We ran r²SCAN+D4 on Ag₂Ga₃Cl₁₃ (space group Cm) and found that its cell volume per atom is 28.1 Å³/atom.